compound & space group & case & method & result \\
\hline
Cr2MnSe6 & No. 12 & for T = 600 K & r²SCAN+rVV10 & median phonon group velocity (heat-carrying modes, minimum-κ direction) 0.97 km s⁻¹; κ-weighted median phonon lifetime for transport along the least conductive direction 13 ps \\
Ca2Sb2Zn & No. 36 & - & r²SCAN+rVV10 and r²SCAN & ⟨ħω_LO⟩ 23 meV \\
BiCuP2Se6 & No. 148 & - & r²SCAN+rVV10 & highest phonon frequency ω_max 465 cm^-1; highest LO phonon frequency at Γ 455 cm^-1; first moment of the normalized phonon density of states 173 cm^-1; first-moment Debye temperature 332 K; max. phononic bandgap width 111 cm^-1; ZPE 32.2 meV/atom \\
Mg2ZnMoN4 & I-42m & - & r2SCAN & highest phonon frequency ω_max 882 cm^-1; first moment of the normalized phonon density of states 406 cm^-1; first-moment Debye temperature 779 K; max. phononic bandgap width 89 cm^-1; ZPE 75.5 meV/atom; constant-volume specific heat capacity at 298 K 0.539 J g⁻¹ K⁻¹ \\
Ca2InNbO6 & No. 14 & hole-type charge carriers & HSE06+SOC & S (600 K, doping 1e+18 cm⁻³) 849 μV/K; S (600 K, doping 1e+19 cm⁻³) 651 μV/K; S (600 K, doping 1e+20 cm⁻³) 453 μV/K; S (600 K, doping 1e+21 cm⁻³) 255 μV/K \\
Mg2O8Pd3 & No. 12 & for T = 600 K & r2SCAN & median vg of heat-carrying phonons along the κ_max direction 3.1 km s⁻¹; median phonon scattering time for heat-carrying modes in the direction of best heat conduction 11 ps \\
BiO4Te & No. 5 & - & r2SCAN & highest longitudinal piezoelectric constant e 2.97 C m⁻²; maximum longitudinal piezoelectric coefficient d33* 40.0 pC/N; largest piezoelectric shear constant d 94.1 pC/N; abs(dh) 14.2 pC/N; maximum longitudinal piezoelectric voltage coefficient 77.0 mV m/N; maximum k_t² 15.7 % \\
BiIn2S4 & No. 74 & In 3d5/2 XPS peak & HSE06 & XPS binding energy referenced to EF 442.01 eV \\